Computed values

compound	system	functional	remark	isotropic HFC a$_{iso}$ for cobalt-59 [MHz]	⁵⁹Co anisotropic HFCC T (A$_∥$ = a$_{iso}$ + 2T) [MHz]
c-boron nitride	Co dopant on a B site (Co$_{\mathrm{B}}$), charge 0, spin 1, about Cs symmetry, nucleus: Co with 4 N at 1.77 to 1.79 Å, part of the defect and with the most spin	HSE06	transition-metal guests' couplings missed their lab check; the orbital term is left out, and may be large	-90.2	55.5
anatase titanium dioxide	Co dopant on a Ti site (Co$_{\mathrm{Ti}}$), charge +1, spin 1, about Cs symmetry, nucleus: Co with 6 O at 1.77 to 1.94 Å, part of the defect and with the most spin	DD-PBE0 on HSE06 geometries	transition-metal guests' couplings missed their lab check; a lower, rearranged state exists; the orbital term is left out, and may be large	-85.0	-72.1